First-principles data

Within harmonic transition-state theory on optB88-vdW//rev-vdW-DF2, the reaction Cu(acac)* → Cu* + acac* on Cu(111) (acac: acetylacetonate) (remark: the same calculation in rev-vdW-DF2 missed its lab check on barriers) is found to have a decadic logarithm of the forward rate coefficient in s⁻¹ at 200 °C of 6.3, a decadic logarithm of the forward rate coefficient in s⁻¹ at 300 °C of 7.4, a decadic logarithm of the forward rate coefficient in s⁻¹ at 400 °C of 8.2 and a log10 kb (s⁻¹ per site, unit coverages) at 300 °C of 11.7.
the reaction CH3C(CH2)C(CH3)CH3* → dmbd* + H* on Ru(0001) (dmbd: 2,3-dimethylbutadiene) was studied in harmonic transition-state theory on RPBE//rev-vdW-DF2, where its decadic logarithm of the forward rate coefficient in s⁻¹ at 200 °C equals 10.7, its decadic logarithm of the forward rate coefficient in s⁻¹ at 300 °C equals 11.0, its decadic logarithm of the forward rate coefficient in s⁻¹ at 400 °C equals 11.3 and its log10 kb (s⁻¹ per site, unit coverages) at 300 °C equals 5.1.
Within harmonic transition-state theory on RPBE//rev-vdW-DF2, the elementary step TaF* + H* → Ta* + HF* on TaSi2(10-12) with Si termination (remark: only an estimate, as no saddle converged) is found to have a log10 of the forward rate coefficient in s⁻¹ per surface site at 200 °C, for unit coverages of the reactants of -13.2, a log10 of the forward rate coefficient in s⁻¹ per surface site at 300 °C, for unit coverages of the reactants of -8.2 and a log10 of the forward rate coefficient in s⁻¹ per surface site at 400 °C, for unit coverages of the reactants of -4.7.
Within harmonic transition-state theory on RPBE//rev-vdW-DF2, the dissociation of adsorbed Ti(N(CH3)2)3 into adsorbed Ti(N(CH3)2)2 and N(CH3)2 on Al-terminated Al3Ti(110) (remark: the program warned about an electronic state) is found to have a decadic logarithm of the forward rate coefficient in s⁻¹ at 200 °C of 0.4, a decadic logarithm of the forward rate coefficient in s⁻¹ at 300 °C of 2.5, a decadic logarithm of the forward rate coefficient in s⁻¹ at 400 °C of 3.9 and a log10 kb (s⁻¹ per site, unit coverages) at 300 °C of -0.5.
Within harmonic transition-state theory on RPBE//rev-vdW-DF2, dissociation of adsorbed CH3CH2CH3 into adsorbed CH3CH2CH2 and an adsorbed H atom on Ni-terminated δ-Ni2Si(100) (axes b < a < c) (remark: the reactant is unbound in this method, so this means little) is found to have a decadic logarithm of the forward rate coefficient in s⁻¹ at 200 °C of 4.1, a decadic logarithm of the forward rate coefficient in s⁻¹ at 300 °C of 5.6 and a decadic logarithm of the forward rate coefficient in s⁻¹ at 400 °C of 6.6.
Within harmonic transition-state theory on RPBE//rev-vdW-DF2, the reaction Ni(iPr-amd)* → Ni(CH3CH(CH3)NC(CH2)NCH(CH3)CH3)* + H* on Ni/Si-terminated NiSi(111) (iPr-amd: N,N'-diisopropylacetamidinate) is found to have a decadic logarithm of the forward rate coefficient in s⁻¹ at 200 °C of -9.2, a decadic logarithm of the forward rate coefficient in s⁻¹ at 300 °C of -5.5, a decadic logarithm of the forward rate coefficient in s⁻¹ at 400 °C of -2.9 and a log10 kb (s⁻¹ per site, unit coverages) at 300 °C of -2.9.
the reaction CH3OH* + F* → CH3O* + HF* on Mo(321) was studied in harmonic transition-state theory on rev-vdW-DF2 (remark: this method missed its lab check on barriers), where its log10 of the forward rate coefficient in s⁻¹ per surface site at 200 °C, for unit coverages of the reactants equals 5.8, its log10 of the forward rate coefficient in s⁻¹ per surface site at 300 °C, for unit coverages of the reactants equals 7.0, its log10 of the forward rate coefficient in s⁻¹ per surface site at 400 °C, for unit coverages of the reactants equals 7.9 and its log10 kb (s⁻¹ per site, unit coverages) at 300 °C equals 9.3.
the reaction Si2H6* + I* → SiH3SiH2* + HI* on Si-terminated hexagonal MoSi2(10-11) was studied in harmonic transition-state theory on r²SCAN+rVV10//rev-vdW-DF2 (remark: the same calculation in rev-vdW-DF2 missed its lab check on barriers; the surface itself rearranges), where its log10 of the forward rate coefficient in s⁻¹ per surface site at 200 °C, for unit coverages of the reactants equals -3.2, its log10 of the forward rate coefficient in s⁻¹ per surface site at 300 °C, for unit coverages of the reactants equals -0.6 and its log10 of the forward rate coefficient in s⁻¹ per surface site at 400 °C, for unit coverages of the reactants equals 1.2.
surface decomposition of SiBrCl* to SiBr* + Cl* on the Si termination of NbSi2(10-12) was studied in harmonic transition-state theory on optB88-vdW//rev-vdW-DF2 (remark: the same calculation in rev-vdW-DF2 missed its lab check on barriers), where its decadic logarithm of the forward rate coefficient in s⁻¹ at 200 °C equals 9.8, its decadic logarithm of the forward rate coefficient in s⁻¹ at 300 °C equals 10.3, its decadic logarithm of the forward rate coefficient in s⁻¹ at 400 °C equals 10.6 and its log10 kb (s⁻¹ per site, unit coverages) at 300 °C equals 3.5.
Within harmonic transition-state theory on RPBE//rev-vdW-DF2, the reaction HCOOH* → HCOO* + H* on Rh(111) is found to have a decadic logarithm of the forward rate coefficient in s⁻¹ at 200 °C of 9.9, a decadic logarithm of the forward rate coefficient in s⁻¹ at 300 °C of 10.4, a decadic logarithm of the forward rate coefficient in s⁻¹ at 400 °C of 10.9, a log10 kb (s⁻¹ per site, unit coverages) at 300 °C of 6.7 and a reactive sticking coefficient at 300 °C (log10) of -5.5.
loss of a C atom from CHCC* to the Ir(211) surface, leaving CHC* + C* was studied in harmonic transition-state theory on RPBE//rev-vdW-DF2, where its decadic logarithm of the forward rate coefficient in s⁻¹ at 200 °C equals -0.3, its decadic logarithm of the forward rate coefficient in s⁻¹ at 300 °C equals 1.9, its decadic logarithm of the forward rate coefficient in s⁻¹ at 400 °C equals 3.5 and its log10 kb (s⁻¹ per site, unit coverages) at 300 °C equals -3.2.
the reaction CHCHCHC* → CCHCHC* + H* on Al/Ir-terminated IrAl(110) was studied in harmonic transition-state theory on optB88-vdW//rev-vdW-DF2 (remark: the same calculation in rev-vdW-DF2 missed its lab check on barriers), where its decadic logarithm of the forward rate coefficient in s⁻¹ at 200 °C equals 9.2, its decadic logarithm of the forward rate coefficient in s⁻¹ at 300 °C equals 9.9, its decadic logarithm of the forward rate coefficient in s⁻¹ at 400 °C equals 10.3 and its log10 kb (s⁻¹ per site, unit coverages) at 300 °C equals 6.7.
AlH2(N(CH3)3)(a) → AlH2(a) + N(CH3)3(a) on mixed Al/Co-terminated CoAl (110) was studied in harmonic transition-state theory on rev-vdW-DF2 (remark: this method missed its lab check on barriers), where its decadic logarithm of the forward rate coefficient in s⁻¹ at 200 °C equals 5.5, its decadic logarithm of the forward rate coefficient in s⁻¹ at 300 °C equals 6.9, its decadic logarithm of the forward rate coefficient in s⁻¹ at 400 °C equals 7.8 and its log10 kb (s⁻¹ per site, unit coverages) at 300 °C equals 9.2.
Within harmonic transition-state theory on RPBE//rev-vdW-DF2, the surface step Ru(CO)3(ads) → Ru(CO)2(ads) + CO(ads) on CsCl-structured RuSi(110) with mixed Ru/Si termination is found to have a decadic logarithm of the forward rate coefficient in s⁻¹ at 200 °C of 7.6, a decadic logarithm of the forward rate coefficient in s⁻¹ at 300 °C of 8.5, a decadic logarithm of the forward rate coefficient in s⁻¹ at 400 °C of 9.2 and a log10 kb (s⁻¹ per site, unit coverages) at 300 °C of 6.1.
the reaction IrI2* → IrI* + I* on Si-terminated IrSi(011) (axes b < a < c) was studied in harmonic transition-state theory on r²SCAN+rVV10//rev-vdW-DF2 (remark: the same calculation in rev-vdW-DF2 missed its lab check on barriers), where its decadic logarithm of the forward rate coefficient in s⁻¹ at 200 °C equals 9.2, its decadic logarithm of the forward rate coefficient in s⁻¹ at 300 °C equals 9.7, its decadic logarithm of the forward rate coefficient in s⁻¹ at 400 °C equals 10.1 and its log10 kb (s⁻¹ per site, unit coverages) at 300 °C equals 10.6.
Within harmonic transition-state theory on r²SCAN+rVV10//rev-vdW-DF2, the reaction COH* → OH* + C* on Si-terminated Mo3Si(110) (remark: the same calculation in rev-vdW-DF2 missed its lab check on barriers) is found to have a decadic logarithm of the forward rate coefficient in s⁻¹ at 200 °C of 3.6, a decadic logarithm of the forward rate coefficient in s⁻¹ at 300 °C of 5.2, a decadic logarithm of the forward rate coefficient in s⁻¹ at 400 °C of 6.2 and a log10 kb (s⁻¹ per site, unit coverages) at 300 °C of 0.5.
Within harmonic transition-state theory on rev-vdW-DF2, the surface dissociation step Ti(NH3)Cl2* + * → Ti(NH2)Cl2* + H* on N/Ti-terminated TiN(100) (remark: this method missed its lab check on barriers) is found to have a decadic logarithm of the forward rate coefficient in s⁻¹ at 200 °C of 6.5, a decadic logarithm of the forward rate coefficient in s⁻¹ at 300 °C of 7.4, a decadic logarithm of the forward rate coefficient in s⁻¹ at 400 °C of 8.1 and a log10 kb (s⁻¹ per site, unit coverages) at 300 °C of 3.6.
Within harmonic transition-state theory on rev-vdW-DF2, the elementary step CpAl(N(CH3)2)2* → CpAl(N(CH3)2)* + N(CH3)2* over Al3Sc(111) with mixed Al/Sc termination (remark: this method missed its lab check on barriers) is found to have a decadic logarithm of the forward rate coefficient in s⁻¹ at 200 °C of 7.5, a decadic logarithm of the forward rate coefficient in s⁻¹ at 300 °C of 8.6, a decadic logarithm of the forward rate coefficient in s⁻¹ at 400 °C of 9.3, a log10 kb (s⁻¹ per site, unit coverages) at 300 °C of 6.1 and a reactive sticking coefficient at 300 °C (log10) of 0.0.
the reaction SiH* → H* + Si* on Si/Ti-terminated C54-TiSi2(131) (axes a < b < c) was studied in harmonic transition-state theory on RPBE//rev-vdW-DF2, where its decadic logarithm of the forward rate coefficient in s⁻¹ at 200 °C equals 11.6, its decadic logarithm of the forward rate coefficient in s⁻¹ at 300 °C equals 11.9, its decadic logarithm of the forward rate coefficient in s⁻¹ at 400 °C equals 12.1 and its log10 kb (s⁻¹ per site, unit coverages) at 300 °C equals 11.4.
Within harmonic transition-state theory on rev-vdW-DF2, the reaction CH3NH2* → CH3NH* + H* on Al-terminated θ-CuAl2(001) (remark: this method missed its lab check on barriers) is found to have a decadic logarithm of the forward rate coefficient in s⁻¹ at 200 °C of 5.8, a decadic logarithm of the forward rate coefficient in s⁻¹ at 300 °C of 7.1, a decadic logarithm of the forward rate coefficient in s⁻¹ at 400 °C of 8.0, a log10 kb (s⁻¹ per site, unit coverages) at 300 °C of 3.7 and a reactive sticking coefficient at 300 °C (log10) of -0.4.
Within harmonic transition-state theory on optB88-vdW//rev-vdW-DF2, the elementary step CH2NH* + * → CHNH* + H* on Ni(111) (remark: the same calculation in rev-vdW-DF2 missed its lab check on barriers) is found to have a decadic logarithm of the forward rate coefficient in s⁻¹ at 200 °C of 10.7, a decadic logarithm of the forward rate coefficient in s⁻¹ at 300 °C of 11.1, a decadic logarithm of the forward rate coefficient in s⁻¹ at 400 °C of 11.5, a log10 kb (s⁻¹ per site, unit coverages) at 300 °C of 7.2 and a reactive sticking coefficient at 300 °C (log10) of 0.0.
surface decomposition of SiClN(CH3)2* to SiN(CH3)2* + Cl* on the Si termination of NiSi2(111) was studied in harmonic transition-state theory on r²SCAN+rVV10//rev-vdW-DF2 (remark: the same calculation in rev-vdW-DF2 missed its lab check on barriers), where its decadic logarithm of the forward rate coefficient in s⁻¹ at 200 °C equals 6.9, its decadic logarithm of the forward rate coefficient in s⁻¹ at 300 °C equals 8.2, its decadic logarithm of the forward rate coefficient in s⁻¹ at 400 °C equals 9.1 and its log10 kb (s⁻¹ per site, unit coverages) at 300 °C equals 6.2.
Within harmonic transition-state theory on r²SCAN+rVV10//rev-vdW-DF2, the reaction SiF2I* → SiF2* + I* on Si-terminated CoSi2(111) (remark: the same calculation in rev-vdW-DF2 missed its lab check on barriers) is found to have a decadic logarithm of the forward rate coefficient in s⁻¹ at 200 °C of 13.0, a decadic logarithm of the forward rate coefficient in s⁻¹ at 300 °C of 12.9, a decadic logarithm of the forward rate coefficient in s⁻¹ at 400 °C of 12.9 and a log10 kb (s⁻¹ per site, unit coverages) at 300 °C of 8.8.
the surface dissociation step SiClI3* + * → SiClI2* + I* on Co/Si-terminated CoSi(100) was studied in harmonic transition-state theory on optB88-vdW//rev-vdW-DF2 (remark: the same calculation in rev-vdW-DF2 missed its lab check on barriers; an adsorbate has partly split), where its decadic logarithm of the forward rate coefficient in s⁻¹ at 200 °C equals 11.9, its decadic logarithm of the forward rate coefficient in s⁻¹ at 300 °C equals 12.0 and its decadic logarithm of the forward rate coefficient in s⁻¹ at 400 °C equals 12.0.